Computed values

[DFT-HSE06] MgV4O10 in Amm2, point defect Ti(V) (9-fold site), 1/12 substitution: density of states within about 0.4 eV of the Fermi level = 0.000 states/eV per atom, net spin moment of the cell = 5 μB, largest spin moment on one atom = 0.770 μB
[DFT-r2SCAN] W3Mo4 in I4/mmm, neutral W vacancy (next to 4 Mo and 4 W), 35-atom cell: density of states within about 0.4 eV of the Fermi level = 0.535 states/eV per atom
[MVS] Zr4CoPt in P4/mcc: density of states within about 0.4 eV of the Fermi level = 1.080 states/eV per atom
[DFT-r2SCAN] TaMo3Se4Te4 in Cm, neutral point defect O(i), 24-atom simulation cell: density of states within about 0.4 eV of the Fermi level = 0.265 states/eV per atom
[DFT-PBEsol] Fe9AlGa2 in P-3m1: density of states within about 0.4 eV of the Fermi level = 0.700 states/eV per atom, spin polarisation near the Fermi level = -15.68 %, shear modulus (Hill average) = 64.89 GPa, Young's modulus (Hill average) = 174.4 GPa, highest zone-centre vibration of the computed cell = 375.6 cm⁻¹, largest spin moment on one atom = 2.336 μB
[r2SCAN+D3(BJ)] Sc4AgZnGa2 in R-3m: density of states within about 0.4 eV of the Fermi level = 0.648 states/eV per atom
[TM] TaV3Ga2C2 in P3m1: density of states within about 0.4 eV of the Fermi level = 0.535 states/eV per atom
[optB88-vdW] alpha-Ti3C2Si, point defect Lu(Ti) (6-fold site), 1/24 substitution: density of states within about 0.4 eV of the Fermi level = 0.302 states/eV per atom